DFT results

crystal, system, method, remark, NQCC C_Q for Ga-71 [MHz], asymmetry parameter η of the electric field gradient tensor
amorphous InGaZnO4 (cooled at 3 K/ps), "Ga atom (bonded to 4 O; 3.26 Å from the defect) at interstitial H (charge +1; as a hydroxyl; nearest metals In at 2.3 Å, Zn at 2.4 Å, Zn at 2.4 Å, Ga at 2.7 Å and In at 2.8 Å)", r2SCAN, such values missed their lab check; a learned potential made the glass; includes a lasting rearrangement of the glass, 20.5, 0.66